Computed values

r2SCAN gives a 2D slab of HfSe2 (hafnium selenide) a wavenumber of the lowest-lying optical phonon at the Brillouin zone centre (negative if imaginary) of 103.3 cm^-1.

PBEsol gives rutile VO2 in P42/mnm a net magnetic moment μ of 0.3 μ_B/atom.

PBE predicts that Na4NI in P-6m2 has a ρ of 2.517 g/cm^3, an average nearest-neighbor distance of 2.740 Å, a cell length a of 4.730 Å, a c-axis lattice parameter of 7.929 Å and a mean distance between the iodine site and the 3 closest atoms of 2.731 Å.

B3LYP gives RbCaI3 (rubidium calcium iodide) in Pnma a calculated minimum direct band gap of 4.937 eV.

vdW-DF-cx gives AuZn2 intermetallic in I4/mmm ([110] axis strained by +2.25%, remaining dimensions unchanged) a density of electronic states g(E) within roughly 0.2 eV on either side of the Fermi level of 0.242 states/eV per atom and a mean magnitude of the group velocity on the Fermi surface of 12.08 10⁵ m/s.

rSCAN predicts that LiP2VSe6 in C2 (remark: doubtful: it includes the strain energy of another functional's geometry) has a formation energy of -0.6 eV/atom.

PET-OMat-S (machine-learned potential) predicts that Sc6InN7 in R-3m has a formation energy of -1.6 eV/atom.

SevenNet-l3i5 (machine-learned potential) gives Cu2Cl3 (copper chloride) in R-3c a formation energy of -0.5 eV/atom.

PBEsol predicts that wurtzite InN in P63mc has a wavenumber of the lowest-lying optical phonon at the Brillouin zone centre (negative if imaginary) of 83.68 cm^-1.

optB86b-vdW predicts that W4As3Te2I3 in Pm has a calculated energy gap of 0.0 eV.

rSCAN predicts that Ta3VN4O4 in Cm (remark: doubtful: it includes the strain energy of another functional's geometry) has a formation energy of -2.0 eV/atom.

PW91 gives TaMoS2Se2 in P3m1 (-1.5% (0001) biaxial strain) a density of electronic states g(E) within roughly 0.2 eV on either side of the Fermi level of 0.430 states/eV per atom.

SevenNet-0 (machine-learned potential) predicts that CsNaNiF4 (cesium sodium nickel fluoride) in I4mm has an elastic stiffness coefficient c44 of 8.04 GPa.

MACE-MPA-0 (machine-learned potential) predicts that In2AlSb3 (indium aluminum antimonide) in P3m1 has a volume of 34 Å^3/atom.

PBEsol predicts that MgCd4ZnS6 (magnesium cadmium zinc sulfide) in P3m1 has a static ε_r of 9.

LDA predicts that Pb2TiNbSe6 (lead titanium niobium selenide) in P-3m1 has a formation energy of -0.6 eV/atom.